Simulation summary

| Compound | Symmetry | System | Theory | Remark | Result |
|---|---|---|---|---|---|
| Cu2GaInO4 | P-3m1 | - | HSE | - | smallest HSE06 direct gap between the first and second conduction bands near the band edge (up to 5 eV) 1.00 eV; limited electron density-of-states effective mass (HSE06) 0.46 m_0 |
| LiMg2PSb | P2_1 | (101) surface plane | r2SCAN+rVV10 | - | valence band maximum below the vacuum level 3.72 eV |
| NiZn2 | Cmmm | - | r²SCAN | - | bulk modulus 143 GPa |
| B4MgNb | Pmma | (112) surface plane | r²SCAN | - | surface energy per unit area 2.45 J m⁻² |
| BeCu2GeS4 | I-42m | - | HSE | - | heat of formation -0.61 eV/atom |
| BPH4 | Pmn21 | (010) surface | r2SCAN+rVV10 | - | surface energy per unit area 0.11 J m⁻² |
| Br3OTa | P4_2/m | - | r²SCAN | - | mass per unit volume 4.45 g/cm3; formation energy with respect to competing phases 5 meV per atom; E_coh 4.62 eV/atom |
| FeMnNi6 | I4/mmm | - | r²SCAN | - | maximum local magnetic moment 3.53 μ_B; net magnetization 1.44 T; abs(P(E_F)) 30 %; energy change from FM to the most stable non-FM ordering 66 meV per magnetic atom |
| N6Re12Ru8Sc9 | P312 | - | r²SCAN | - | heat of formation -0.76 eV/atom |
| SrThTa2O8 | P2 | - | r²SCAN | - | mass per unit volume 8.28 g/cm3; E_coh 7.34 eV/atom |
| Nb4Zr | C2/m | - | r²SCAN | - | atomic volume 18.9 Å^3/atom |
| O7Pb2Rh2 | Fd-3m | gap: HSE06, wavelength: 248, period: 100, width: 30, height: 150 | Meep, on r2SCAN with the gap of HSE06 | - | wire-grid polarizer extinction ratio at 248 nm 19.4 dB; 248 nm transmittance as a wire-grid polarizer 46 % |
| InTe2Y | R-3m | - | r2SCAN+rVV10 | - | mass per unit volume 5.73 g/cm3; formation energy with respect to competing phases 19 meV per atom; E_coh 4.14 eV/atom |
| ReTi2 | I4/mmm | - | r²SCAN | - | atomic volume 16.0 Å^3/atom |
| Cs2S2O5 | P21/m | (100) surface | r2SCAN+rVV10 | - | surface energy per unit area 0.24 J m⁻² |
| HfO4Ti | C2/c | - | r²SCAN | - | shear modulus G 97 GPa; elastic modulus 256 GPa |
| Si2Zr3 | P4/mbm | - | GGA-PBEsol | - | shear modulus G 94 GPa; elastic modulus 230 GPa |
| Al7LiNi6Si2Tb2 | Cmmm | - | phonons alone in r2SCAN, at 300 K | - | mean free path of conduction electrons at room temperature with the r2SCAN meta-GGA 13.5 nm |
| Mn3O12SnTi2 | Cmm2 | - | r2SCANh | - | computed bandgap energy 1.81 eV |
| Mn7S10Sb2 | C2/m | - | HSE | - | computed bandgap energy 1.90 eV |
| LaOTe2 | Cmcm | - | r2SCAN+rVV10, from the Fermi surface | - | average unscreened plasma frequency 6.90 eV |
| Cu4Sn2Sr | I4/mcm | - | r2SCAN, quasi-harmonic to first order | - | r²SCAN orientation-averaged coefficient of linear thermal expansion at room temperature 17.5 ppm/K; average linear thermal expansion coefficient from 300 to 1000 K calculated with r2SCAN 18.0 ppm/K; mode-averaged Grüneisen parameter at room temperature calculated with the r²SCAN functional 1.97; isochoric temperature derivative of pressure at room temperature from r2SCAN 4.27 MPa/K |
| InSe2 | C2/m | - | r2SCAN+rVV10 | - | net magnetization 0.00 μ_B/atom |
| orthorhombic CuO6Ta2 | - | temperature: 300 | Boltzmann equation in r2SCAN+U | without scattering by spins | isotropically averaged lattice contribution to the thermal conductivity at room temperature (DFT+U, r2SCAN functional) 9.53 W/(m·K) |